We ran PBEsol ΔSCF on r2SCAN+rVV10 geometries on a Cl atom (in Cl3Hf; bonded to Hf) of the adsorbed product of the step HfCl4 → HfCl3* + Cl* on W(110) surface with a 1/2 ML (2×1) oxygen overlayer in threefold sites (surface coverage 0.88 nm⁻²) (remark: not checked against measurements; the product may have lower forms) and found that its Cl 2p3/2 BE shift (after adding the work function of the surface without adsorbates, reference: Cl attached to Hf in HfCl4 vapor) is -1.92 eV.
We ran r2SCAN+rVV10 on the reaction OH* + NH3 → NH2* + H2O (surface group's replacement) on hydroxylated hexagonal La2O3(0001) at a coverage of 10.0 OH per nm² (surface supercell of 1.20 nm²) (remark: the saddle covers only a later part of the step) and found that its TS distance between the La and N atoms that become bonded is 2.49 Å, its TS bond distance H-O, shorter of the two bonds formed in the reaction is 0.96 Å, its distance between H and O at the transition state, the longer of two bonds the reaction forms is 1.14 Å, its TS bond length of the N–H bond that is cleaved is 3.36 Å, its TS bond length of the O–H bond that is cleaved is 1.30 Å and its TS bond length of the shorter of the two La–O bonds that are cleaved is 2.64 Å.
When Sb on Ta's site in amorphous Ni50Ta50 (mean over sites) is calculated with r²SCAN (remark: not checked against measurements; a learned potential made the glass; only 2 sites gave a value), the substitutional defect formation energy (bulk Sb and bulk Ta reservoirs) is 0.15 eV.
When the Ga-vacancy pair (Ga(Mg)–V(Mg)) in magnesium oxide (charge 0, spin 1/2, about Cs symmetry, nucleus: O with 5 Mg at 2.00 to 2.05 Å, 3.05 Å from the atom with the most spin) is calculated with HSE06 (remark: HSE06, which gave the structure, may spread the hole too far), the p-projected spin magnetization within the atom's PAW sphere is 0.031 electrons.
We ran PBEsol on HSE06 geometries on Al-site Co in corundum (alumina) (charge -2, spin 1, about C3 symmetry, nucleus: Al with 6 O at 1.78 to 2.00 Å, 3.56 Å from the atom with the most spin, mean of 3 alike) and found that its ²⁷Al quadrupolar coupling constant is -5.66 MHz and its N↑ − N↓ in the atom's Voronoi cell is 0.001 electrons.
We ran DD-RSH-CAM on interstitial Ag in Zn2SnO4 in P4122 (remark: a lower state may be missing; less sure for a partly filled d or f shell; the host's gap may be too wide; this method missed its lab check) and found that its (+2/+1) defect level above the top of the valence band is 1.77 eV and its (+2/+1) defect level below the bottom of the conduction band is 3.01 eV.
We ran HSE06 on r2SCAN geometries on an O atom (bonded to 2 Ga and 1 Zn; 3.48 Å from the defect) at an O vacancy (charge +2; the missing O was bonded to 1 In, 1 Ga and 1 Zn; nearest metals Zn at 1.8 Å, In at 2.3 Å, Ga at 2.5 Å, Ga at 3.5 Å and In at 4.0 Å) in reduced-density amorphous InGaZnO4 (ρ = 5.24 g cm⁻³) (remark: such values missed their lab check; a learned potential made the glass; includes a lasting rearrangement of the glass) and found that its C_Q(¹⁷O) is 5.49 MHz.
When an Al atom (bonded to 4 O at 1.71 to 1.72 Å; 2.2 Å from the defect's centre; 1.5 Å into the amorphous Al2O3 from the interface) at an O vacancy (charge +2; 2.0 Å into the amorphous Al2O3 from the interface) in a stack of a-ZrO2/a-Al2O3 stack is calculated with HSE06 ΔSCF (remark: atoms' shifts narrowly missed their lab check; one small model of the interface; includes a wider rearrangement of the stack; the frozen core made Al's shifts 12% off in test molecules), the ΔBE (Al 2p, same atom, with defect minus without) is 0.24 eV.
When the reaction O(g) → O(surface) on Ge(100)-(2×1):H (one H per dimer atom) with 18.8 O per nm² adsorbed (cell area 1.28 nm²) is calculated with RPBE//r2SCAN+rVV10 (remark: r2SCAN+rVV10 missed its lab check on metals; a rebuilt layer, which a real surface needn't reach), the mean reaction energy between zero coverage and this coverage is -5.17 eV.
When CH3OH(ads) → CH3O(ads) + H(ads) on Ir(111) at a Cl precoverage of 7.8 nm⁻² (A = 1.03 nm²) is calculated with rev-vdW-DF2 (remark: this method missed its lab check on clean surfaces' barriers; the layer rearranges into a higher form than its reference, and a lower one may exist; the search may have missed a lower arrangement of the layer), the E_TS − E_IS, with the adsorbed reactant as initial state is 1.40 eV, the reverse E_a relative to isolated adsorbed products is 0.39 eV, the transition-state energy referenced to the vapor-phase reactant is 0.80 eV and the ΔΔE_TS (covered − clean, each vs. gas phase) is 0.80 eV.
When Hf-site vanadium in monoclinic hafnium oxide in P21/c (charge +2, spin 1/2, about C1 symmetry, nucleus: Hf with 7 O at 2.02 to 2.21 Å, 2.19 Å from the atom with the most spin) is calculated with PBEsol on HSE06 geometries (remark: a lower, rearranged state exists), the N↑ − N↓ in the atom's Voronoi cell is -0.009 electrons.
We ran LAK on r2SCAN geometries on a Zn atom (neighbours O at 1.93, 1.97 and 2.03 Å; H at 1.64 Å; nearest metal Zn at 3.12 Å; 1.64 Å from the defect) at an O vacancy holding one H (charge +1; as H on metal; the missing O was bonded to 1 In, 1 Ga and 1 Zn; nearest metals Ga at 1.8 Å, Zn at 1.9 Å, In at 2.3 Å, Ga at 3.2 Å and Ga at 3.5 Å) in a-In–Ga–Zn–O with cation ratio In:Ga:Zn = 3:2:1 (remark: such values missed their lab check; a learned potential made the glass) and found that its ⁶⁷Zn C_Q is 18.9 MHz and its quadrupolar asymmetry parameter η_Q is 0.75.
We ran LAK on r2SCAN geometries on a Ga atom (bonded to 4 O; 3.59 Å from the defect) at an O vacancy holding two H (charge +2; as one H on metal and a hydroxyl; the missing O was bonded to 1 In and 2 Ga; nearest metals Ga at 1.9 Å, In at 2.2 Å, Ga at 2.5 Å, Ga at 2.8 Å and Ga at 3.6 Å) in amorphous In-Ga-O with In:Ga = 1:2 (remark: such values missed their lab check; a learned potential made the glass; the sign means little, as η is near 1) and found that its ⁷¹Ga quadrupolar coupling constant C_Q is -15.6 MHz.
We ran ωB97M-V//ωB97X-D3(BJ) on the ligand-exchange pathway from TiHF3 + SiH4 to TiH2F2 + SiH3F in the gas phase and found that its Eckart κ(T) for the highest transition state at T = 100 °C is 0.90, its Eckart κ(T) for the highest transition state at T = 200 °C is 0.91, its Eckart κ(T) for the highest transition state at T = 300 °C is 0.92 and its Eckart κ(T) for the highest transition state at T = 400 °C is 0.93.
We ran ωB97X-D3(BJ) on the product complex of the gas-phase ligand exchange SiH2F2 + AlH3 → SiH3F + AlH2F (singlet) and found that its interatomic distance R(Si-F) for the bond cleaved during the reaction is 2.76 Å, its bond order (Mayer) of the Si–F bond broken on going from reactants to products is 0.07, its interatomic distance R(Al-H) for the bond cleaved during the reaction is 3.52 Å, its bond order (Mayer) of the Al–H bond broken on going from reactants to products is 0.00, its silicon–hydrogen distance for the bond that the reaction forms is 1.47 Å and its Mayer bond order of the Si–H bond formed in the reaction is 0.97.
We ran RPBE on r2SCAN geometries on Au migration by the interstitial mechanism in RuSi in Pm-3m (remark: not checked against measurements; sensitive to the numerical settings) and found that its activation energy for migration in three dimensions is 1.11 eV and its dissolution energy of Au at the rate-limiting saddle point (reference: bulk gold) is 8.95 eV.
We ran HSE06-D3(BJ) on r2SCAN+rVV10 geometries on a bilayer of PtSSe (S-Pt-Se from the bottom) on ZrS2 in AbC BcA stacking (sites lettered from the bottom, anions in capitals, strained to a common lattice) (remark: not checked against measurements) and found that its potential step (top vacuum minus bottom vacuum) is 753.3 mV.
When 6-atom Re nanocluster on adsorbate-free beta-Mo2N(001) (lowest-energy non-flat-lying structure) is calculated with PBEsol, the shortest intracluster Re–Re distance is 2.44 Å, the shortest distance to a surface N atom is 2.01 Å, the net Bader charge of the cluster is -0.62 e, the net Hirshfeld spin moment of the cluster is 0.0 μ_B and the E_adh (vs. isolated cluster at its as-adsorbed geometry, positive if bound) is 20.31 eV.
When a C atom (bonded to 2 H and 2 C) of intact adsorbed Si(nPr)Cl3 on surface-hydroxylated m-ZrO2(-111) (4.5 OH_br/nm²) (surface coverage 0.75 nm⁻²) is calculated with PBEsol ΔSCF on r2SCAN+rVV10 geometries (remark: its lab check passed, but had no case like this; partly dissociated, with a bond stretched by over 18%; at best metastable, as a reacted form is lower; a bond of the surface opens), the C 1s binding energy (referenced to the vacuum level of the adsorbate-free surface, calibrated to one measured line) is 289.27 eV.
When the band of the Si-Cl stretch of Cl bonded to Si (one mode per cell) at the reacting site after the step O-H* + SiMe3Cl → O-SiMe2Cl* + CH4 on a-SiO2 (4.1 OH/nm²) (simulation cell of 1.5 nm²) is calculated with r2SCAN+rVV10 (remark: one small patch, and a learned potential made the glass; the product may have lower forms), the average length of the stretching bonds is 2.097 Å and the Cartesian spring constant between the bonded atoms along the internuclear axis is 10.9 eV/Å².
When C on O's site next to N on O's site in HfZrO4 in Pc (polar orthorhombic phase, Hf and Zr in alternate (001) planes, charge +3, at a 4-fold site of O and a 3-fold site of O, C1 symmetry) is calculated with RPBE at r2SCAN's lattice (remark: the structure may be metastable in r2SCAN), the C–N bond length at the defect is 1.312 Å.
We ran PBEsol on an interstitial vanadium atom in carbon in Fd-3m (in the lowest-lying minimum on its diffusion path) (remark: the same calculation in r2SCAN missed its lab check) and found that its lowest principal value of the defect elastic dipole, q = +1, Fermi energy at the valence-band maximum (expansion positive) is 20.9 eV, its intermediate principal value of the elastic dipole tensor (positive = expansive) for charge state +1, Fermi level at the VBM is 20.9 eV and its maximum principal elastic dipole, charge +1, E_F − E_VBM = 0 (positive for expansion) is 110.6 eV.
When interstitial Re in amorphous Ni60Nb40 (atom relaxed after insertion at the largest voids, unweighted mean over sites) is calculated with r²SCAN (remark: this method missed its lab check; a learned potential made the glass; single hops understate the barrier to diffusion), the single-hop diffusion barrier, easiest hop is 1.69 eV.
We ran r²SCAN on Co(i) migration in sinoite (disilicon dinitride oxide) (path: the lowest for long-range travel along one line, charge 0) (remark: a rival form or path lies close; the supercell may bias an open shell's anisotropy; not checked against measurements) and found that its lowest eigenvalue of the saddle-point elastic dipole tensor relative to the orientation-averaged ground state (positive for lattice expansion) is -2.1 eV, its intermediate principal component of the activation elastic dipole, saddle point minus orientation-averaged ground state (positive if it expands the crystal) is 0.4 eV and its maximum eigenvalue of the elastic dipole difference P_saddle − ⟨P_gs⟩, with ⟨ ⟩ the average over orientations (positive = expansive) is 2.9 eV.
We ran r2SCAN-D4/SMD//B3LYP-D4 on Ge-Ge bond cleavage in GeH2(GeH3)-GeH3 (a cluster model of germanium) by OH⁻ in aqueous solution (2 more waters included explicitly, 1 mol dm⁻³ etchant, proceeds directly with no adduct) (remark: this method missed its lab check; no saddle was found, so a constrained structure stands in for it) and found that its Gibbs free energy of TS1 (Ge–O formation, Ge–Ge cleavage and H transfer) relative to the separated reactants at 25 °C is 83.7 kJ mol⁻¹.
When Ni(acac)2 adsorbed on Al/Ni-terminated NiAl(110) precovered with 11.0 H per nm² (1.64 nm² cell, acac: acetylacetonate) is calculated with rev-vdW-DF2 (remark: this method missed its lab check on clean surfaces), the adsorption energy E_ads (negative = bound) is -1.71 eV and the adsorption energy relative to that on the clean surface (positive = destabilized) is 0.06 eV.
When a C atom (bonded to 3 H and Si; one of 2 alike) of intact adsorbed SiMe2(OMe)2 on clean Cu(111) surface (surface coverage 1.14 nm⁻²) is calculated with r2SCAN ΔSCF on r2SCAN+rVV10 geometries (remark: not checked against measurements), the initial-state part of the C 1s shift (relative to C bonded to 3 H and Si in gaseous SiMe2(OMe)2, after adding the adsorbate-free surface's work function) is 1.56 eV.
We ran RPBE//rev-vdW-DF2 on an adlayer of CuCp on Al/Cu-terminated θ-CuAl2(101) (A = 1.41 nm²) (remark: not checked against measurements; at best metastable in rev-vdW-DF2; lies above a mixture of thinner and denser layers in rev-vdW-DF2) and found that its average formation energy per adsorbate at a coverage of 2.1 nm⁻², relative to bulk Cu and gas-phase CH4 and H2 is 6.59 eV.
When the etch step (*N)2(*NH)Si(NH2) + HF(g) + NH3(g) → (*N)(*NH)SiF(NH2) + *NH + NH3(g) (HF breaking the Si-N back bond (to *N), with NH3 as the proton's relay) on amorphous Si3N4 surface terminated with 4.3 NH2 and 4.3 NH per nm² (initial coordination shell of the reacting Si: 4 N at 1.71, 1.71, 1.81 and 1.85 Å, scissile bond 1.81 Å, supercell area 1.16 nm²) is calculated with rev-vdW-DF2//r2SCAN+rVV10 (remark: not checked against measurements; a better way to the gas may need less; its edge-sharing tetrahedra may be unusually reactive; one patch of a glass that a learned potential made; one site of one small amorphous model; the surface is metastable, as it has a lower form), the desorption energy E_des of the volatile product is 0.55 eV.
When Ga-site Co in beta-gallium oxide in C2/m (on Ga bonded to 6 O at 2.00 Å on average, magnetization 0 μB per cell at charge 0 and 1 μB per cell at charge -1, not the lowest-energy form at charge -1) is calculated with HISS (remark: the spin is unsure; a lower electronic state was found; such values missed their lab check), the structural relaxation energy of the q = 0 state from the atomic positions of the q = -1 state is 1.53 eV, the mean number of phonons emitted (Huang–Rhys factor) on relaxing in charge state 0 from the charge -1 geometry is 26, the 1D effective phonon energy ħΩ, charge 0, 0/-1 CCD is 54 meV, the structural relaxation energy of the q = -1 state from the atomic positions of the q = 0 state is 1.51 eV, the mean number of phonons emitted (Huang–Rhys factor) on relaxing in charge state -1 from the charge 0 geometry is 30 and the 1D effective phonon energy ħΩ, charge -1, 0/-1 CCD is 46 meV.
When an O atom (bonded to 3 Ga; 3.00 Å from the defect) at an O vacancy holding one H (charge -1; as H on metal; the missing O was bonded to 2 Ga and 1 Zn; nearest metals Ga at 1.8 Å, Ga at 1.8 Å, Zn at 2.4 Å, Zn at 3.0 Å and Zn at 3.3 Å) in amorphous Ga-Zn-O with Ga:Zn = 1:1 is calculated with HSE06 on r2SCAN geometries (remark: such values missed their lab check; a learned potential made the glass; metals trap two of the electrons), the C_Q(¹⁷O) is 5.67 MHz.
We ran r²SCAN on the Cl-Cl pair (Cl(Se)–Cl(Se)) in 2H-tungsten diselenide (2H polytype, at the measured lattice, charge -1, C2v but nearly D3h symmetry, atom: one of the defect's two Cl, with 3 W as neighbours) and found that its highest local vibrational mode (LVM) frequency with only this atom allowed to move is 227 1/cm, its Einstein wavenumber along the intermediate principal axis (all other atoms fixed) is 205 1/cm and its lowest vibrational wavenumber from the single-atom partial Hessian (all other atoms frozen) is 190 1/cm.